Computed values

B2 FeRh (space group Pm3̄m) | DFT-PBEsol | theoretical band-gap energy: 0.00 eV
CsCrSO₆ (space group P312), on the lattice of CsMoSO6 | PBEsol+DMFT | largest screened d-shell local moment in the paramagnetic phase: 1.142 Bohr magnetons | instantaneous d-shell moment (maximum over sites): 1.903 Bohr magnetons | quasiparticle mass renormalisation: 3.430